DFT results

HSE06+D3 gives As₄Te₅ in P2₁/m, #11 a ⟨dNN⟩ (Te site, 2-fold coordination) of 2.602 Å.
r²SCAN+D3(BJ) predicts that C₂N₄O₄Te₃ in C2/c, #15 has a ⟨dNN⟩ (Te site, 2-fold coordination) of 1.972 Å.
r²SCAN+D3(BJ) gives Se₂Te in C2, #5 a ⟨dNN⟩ (Te site, 2-fold coordination) of 2.604 Å.
r²SCAN+D3(BJ) gives Te in C2/c, #15 a ⟨dNN⟩ (Te site, 2-fold coordination) of 2.766 Å.
r²SCAN+D3(BJ) predicts that C₈H₆Te₂ in P2₁/c, #14 has a ⟨dNN⟩ (Te site, 2-fold coordination) of 2.071 Å.